| Compound | Symmetry | System | Functional | Result | lab value |
|---|---|---|---|---|---|
| CuRh2O4 | I41/amd, #141 | - | HSE06 hybrid DFT | calculated band gap 1.51 eV | - |
| CrBe4Al | R3m | - | DFT (PBEsol) | crystal density 3.41 g/cm^3; electronic density of states at the Fermi level N(E_F) 0.38 per eV per atom | - |
| LiCrVF6 | P312, #149 | - | r2SCAN meta-GGA | crystal density 3.90 g/cm^3; energy relative to competing phases 16 meV atom⁻¹; crystal binding energy relative to isolated atoms 4.79 eV per atom | - |
| Ba2CuTaO6 | Fm-3m, #225 | - | DFT (PBE) | crystal density 7.54 g/cm^3; energy relative to competing phases 65 meV atom⁻¹; crystal binding energy relative to isolated atoms 5.73 eV per atom | - |
| LaAuGa | P-62m, #189 | no spin | r2SCAN meta-GGA | formation enthalpy -0.81 eV per atom | - |
| Gd7P3Se6 | P-31m, #162 | - | DFT (PBE) | magnetization M 0.00 μB per atom | - |
| C2SbH6Cl | P21/m, #11 | - | r2SCAN+rVV10 | calculated min. direct gap 3.19 eV | - |
| AlPO4 tridymite | P63mc, #186 | - | DFT (PBE) | crystal density 1.88 g/cm^3; energy relative to competing phases 15 meV atom⁻¹; crystal binding energy relative to isolated atoms 5.85 eV per atom | AlPO4 (berlinite, P3121): density = 2.57 g/cm³ |